| crystal | case | theory | remark | number of contacts per unit area between film O and electrode Ru atoms [per nm²] | shortest O(film)–Ru(electrode) distance [Å] | average contact length d_avg from oxygen in the film to ruthenium in the electrode [Å] | number of contacts per unit area between film Zr and electrode Ru atoms [per nm²] | shortest Zr(film)–Ru(electrode) distance [Å] | average contact length d_avg from zirconium in the film to ruthenium in the electrode [Å] |
|---|---|---|---|---|---|---|---|---|---|
| zero-bias MIM junction of FE Hf₀.₅Zr₀.₅O₂(111) (Pca2_1) with Ru(0001) on both sides | 6 cation planes thick, ordered alloy, hcp Ru strained to fit the film, abrupt single-domain model, polarization counted from cubic fluorite, with Hf in place of all the outermost cations at its top interface, polarized toward the top interface, at the interface that the polarization points away from | r2SCAN+rVV10 | not checked against measurements | 11.0 | 1.98 | 2.18 | 17.7 | 2.95 | 3.44 |
| zero-bias MIM junction of FE ZrO₂(111) (Pca2_1) with Ru(0001) on both sides | 6 cation planes thick, hcp Ru strained to fit the film, abrupt single-domain model, polarization counted from cubic fluorite, with 1/2 O added for each outermost cation at its top interface, polarized away from the top interface, at the interface that the polarization points toward | r2SCAN+rVV10 | not checked against measurements | 6.6 | 2.04 | 2.08 | 30.6 | 2.99 | 3.38 |